Formula; Case; Functional; Remark; Result
InGaZnO4 (amorphous, quench rate = 270 K/ps); O atom (bonded to 2 Ga and 1 Zn at 1.81 to 1.93 Å), defect-free quenched configuration #8; HSE06 on r²SCAN geometries; "such values missed their lab check; a learned potential made the glass"; quadrupole coupling C_Q of ¹⁷O 5.88 MHz
a-InGaZnO (In:Ga:Zn = 1:1:2); "O atom (bonded to 1 In and 2 Zn; 3.11 Å from the defect) at an O vacancy holding one H (charge +1; as H on metal; the missing O was bonded to 1 In and 3 Zn; nearest metals Zn at 1.8 Å, In at 2.1 Å, Zn at 2.3 Å, Zn at 2.5 Å and Zn at 3.6 Å)"; r2SCAN meta-GGA; "such values missed their lab check; a learned potential made the glass"; "quadrupole coupling C_Q of ¹⁷O 4.87 MHz; field-gradient asymmetry η 0.42"
a-InZnO (In:Zn = 1:3); O atom (bonded to 4 Zn at 1.98 to 2.10 Å), defect-free quenched configuration #2; r²SCAN with semicore states; "such values missed their lab check; a learned potential made the glass"; quadrupole coupling C_Q of ¹⁷O 5.16 MHz
a-InGaZnO (In:Ga:Zn = 2:1:2); O atom (bonded to 1 In, 1 Ga and 1 Zn at 1.92 to 2.04 Å), defect-free quenched configuration #2; r2SCAN meta-GGA; "such values missed their lab check; a learned potential made the glass"; "quadrupole coupling C_Q of ¹⁷O 2.93 MHz; field-gradient asymmetry η 0.89"